First-principles data

Crystal  Space group  Case  Method  Remark  Reciprocal of the direction-averaged inverse hole effective mass [m_0]
Li2TlAsS4  I-42m  +0.5% biaxial strain in the (100) plane  DFT-PBEsol  doubtful  0.697
S  P3221  -  DFT-r2SCAN  -  1.679